Calculated properties

## Pt4Ge (Cmmm)
r2SCAN results
magnetic moment per atom: 0.0 μB/atom

## BeAlZrBO6 (P-1)
r2SCAN results
magnetic moment per atom: 0.0 μB/atom

## MgCuZn3 (P3)
r2SCAN results
magnetic moment per atom: 0.0 μB/atom

## LaMnAlO4 (P1)
r²SCAN+U results
remark: the magnetic order is undecided
magnetic moment per atom: 0.1 μB/atom